Calculated properties

| crystal | system | functional | remark | calculated mean energy of the majority-spin impurity band in the gap (above the valence band edge) [eV] | calculated bottom of the majority-spin impurity band in the gap (above the valence band edge) [eV] | calculated top of the majority-spin impurity band in the gap (above the valence band edge) [eV] | filling of the majority-spin impurity band in the gap [%] | share on W of the majority-spin impurity band in the gap [%] | share on W's neighbors of the majority-spin impurity band in the gap [%] |
|---|---|---|---|---|---|---|---|---|---|
| SnO₂ (P42/mnm) heavily doped with W to 1.1×10²¹ cm⁻³ (4.17% substitution of Sn) | periodic neutral impurities, r2SCAN lattice of the undoped host, spin-orbit coupling neglected | LAK on r2SCAN geometries | not checked against measurements; dopant states pin the Fermi level, so the carrier count is an estimate | 1.67 | 1.67 | 1.68 | 100 | 72 | 9 |